Simulation summary

GaAl₂N₃ (I4̄m2, tetragonal), -4.5% [001] uniaxial strain; PET-OMat-S+D3(BJ) (machine-learned potential); average volume per atom 11 Å³/atom